Calculated properties

Pb substituting for Cd in Pt3Cd (Pm-3m) (1 in 8) was studied in r2SCAN meta-GGA, where its energy of substitution equals 0.48 eV.
copper gallium telluride (R3m, no. 160) was studied in r2SCAN meta-GGA, where its DOS near E_F (about ±0.4 eV) equals 0.177 states/eV per atom.
AuPt(110) (P4/mmm, no. 123) (12.1 Å slab) was studied in DFT (PBEsol) (remark: doubtful: the k-mesh, or the interpolation on it, may be too coarse), where its DOS near E_F (about ±0.2 eV) equals 0.969 states/eV per atom.
A nanosheet of Pb3CdO4 (P4mm, no. 99) (2L) was studied in rev-vdW-DF2, where its hole conductivity effective mass (directional harmonic mean) equals 0.658 m0.
AlIn4PAs4(11-20) (R3m, no. 160) (8.6 Å slab) was studied in DFT (PBE), where its calculated lowest direct band-gap energy E_dir equals 1.034 eV.
Al3MgB8 (P6/mmm, no. 191) was studied in DFT (PBE), where its ΔE_f equals -0.10 eV per atom.
AlGa3B2P6 (Pm) was studied in PW91 (remark: doubtful: it includes the strain energy of another functional's geometry), where its ΔE_mix vs. Pm Ga2BP3 and Pm Al2BP3 equals 2.490 meV per atom.
The (001) surface of rutile HfO2 (P42/mnm) (9.6 Å film) was studied in WC, where its electron affinity (EA) equals 2.04 eV. In experiments on HfO2 (phase not stated), the electron affinity is 2.7 eV.